{"formula": "diamond cubic Si", "sg": "Fd-3m", "case": "interstitial C next to interstitial O, charge 0", "xc": "DFT-r2SCAN", "remark": "such values missed their lab check; one k-point can split like atoms by about 0.3 eV; the frozen core may make Si's shifts 10 to 20% too large", "ΔE_B(Si 2p) w.r.t. perfect bulk (initial-state approx., 1 atom, 1.2 Å from defect center) [eV]": 0.50, "ΔE_B(Si 2p) w.r.t. perfect bulk (initial-state approx., 1 atom, 1.3 Å from defect center) [eV]": 0.54, "initial-state Si 2p BE shift vs. pristine bulk (one atom at 3.0 Å from the defect center, lower-valued of 2 distinct environments there) [eV]": -0.32, "initial-state Si 2p core-level binding energy shift relative to the pristine crystal for an atom 3.0 Å from the defect center (higher value of 2 inequivalent site types at that distance) [eV]": 1.02, "mean initial-state Si 2p binding energy shift of 4 atoms at 3.1 Å from the defect centre, relative to the pristine crystal [eV]": -0.21, "mean initial-state Si 2p binding energy shift of 2 atoms at 4.1 Å from the defect centre, relative to the pristine crystal [eV]": -0.06}